crystal; space group; case; theory; work function [eV]
LaNiCuGa(11-20) surface; R3m, #160; t_film = 4.2 Å; r2SCAN+rVV10; 3.82